compound	symmetry	case	theory	remark	result
YMn6NiO12	C2/m	-	PBE+U	-	largest local magnetic moment (spin contribution) 4.050 μB
AlNb₃PtTa₃	R3	+0.75% (0001) biaxial strain	r2SCAN	-	density of states N(E) averaged over approximately E_F ± 0.2 eV 1.214 states/eV per atom; strain energy 1.699 meV/atom; average in-plane stress (tensile positive) 2.241 GPa
Ba₂InO₆Ta	P4/mmm	-1.5% (110) biaxial strain	PBEsol	-	lattice constant a 4.103 Å; lattice constant c 8.291 Å; D_calc 7.930 g/cm^3; average nearest-neighbor distance 2.163 Å; minimum distance from Ba to its nearest neighbors 2.802 Å; first-shell Ba bond distance (max.) 3.035 Å
AuCuGa₂O₄	P6̄m2	at 3 GPa	PET-OMat-S (machine-learned potential)	-	mean atomic volume 11.7 Å³ per atom
AgNi	R3̄m	-	LDA	-	formation energy per atom 0.31 eV/atom
S₂Sn	Fd3̄m	uniaxial [111] strain of +1.6%	PBEsol	-	electron effective mass 0.39 m_0
Cd5Se2Te3	R3m	+2.25% shear strain between [1-100] and [11-20]	r2SCAN	-	theoretical minimum vertical band gap 0.570 eV
PbSnGe2	P-4m2	-	PBEsol	-	D_calc 6.539 g/cm^3; average nearest-neighbor distance 2.675 Å; lattice constant a 4.385 Å; lattice constant c 6.221 Å; average distance from the Sn site to its 4 nearest neighbors 2.662 Å
Ba₂FeO₆Ti	P4/mmm	using the Sr₂TiFeO₆ cell parameters	HSE06	-	theoretical VBM–CBM gap 0.00 eV
Ag₂Cu₃Pt	Cm	-	PET-OMAD-S (machine-learned potential)	-	lowest optical phonon frequency at Γ (imaginary shown as negative) 65.16 cm⁻¹
Ga₃O₆Sc	Cm	-	GFN1-xTB (tight binding)	-	mean atomic volume 10.3 Å³ per atom
MoSe₈TiW₂	Pmm2	+2% (010) biaxial strain	r2SCAN+D3(BJ)	-	density of states N(E) averaged over approximately E_F ± 0.4 eV 0.251 states/eV per atom; strain energy 10.48 meV/atom; average in-plane stress (tensile positive) 4.065 GPa
VPt2Se6	-	sheet	PBE	-	lattice constant a 3.644 Å; b-axis length 18.92 Å; average nearest-neighbor distance 2.527 Å; geometric thickness (center to center of the outermost atoms) 2.919 Å
Li8SnO6	P63cm	-	r2SCAN	-	arithmetic mean of the Voigt and Reuss shear moduli 46.36 GPa; aggregate Young's modulus Y (VRH) 115.6 GPa; elastic stiffness coefficient c11 132.3 GPa; elastic stiffness coefficient c12 56.03 GPa; elastic stiffness coefficient c13 44.04 GPa
Ga₂Ge₂Te₅	P3̄m1	+1.6% (0001) biaxial strain	rev-vdW-DF2	doubtful	density of states N(E) averaged over approximately E_F ± 0.2 eV 0.402 states/eV per atom; strain energy 3.408 meV/atom
BiS₃Sb	C2/m	-	LDA	-	formation energy per atom -0.42 eV/atom
ordered Ba₀.₅Ca₀.₅ZrO₃	Pm	-	HSE06@PBE	-	theoretical minimum vertical band gap 5.439 eV
GeBi4Te7	P-3m1	-	vdW-DF-cx	-	hole effective mass m_h* harmonically averaged over directions 0.072 m_0
AsCo₂PSe₆	Cm	-	TPSS	doubtful: it includes the strain energy of another functional's geometry	formation energy per atom -0.20 eV/atom
Ta5Co11	P4mm	-	PBEsol	-	formation energy per atom -0.16 eV/atom
ordered Mg₀.₂₅Zn₀.₇₅O	Pmm2	uniaxial [100] strain of +0.8%	PBE+U	-	mean atomic volume 11.5 Å³ per atom
O₄SiTi	Cmmm	uniaxial [100] strain of -2.25%	rigid-ion Morse (force field)	-	mean atomic volume 9.3 Å³ per atom
Ag₃Au₂In₃	Pmm2	-4.5% strain along [100], no Poisson relaxation	PBEsol	doubtful	strain energy 16.42 meV/atom
BiSbTe₃	-	two-dimensional crystal, uniaxial strain of -0.75% in the sheet plane, transverse to the shortest primitive vector	PBEsol	-	in-plane strain perpendicular to the loading direction 0.197 %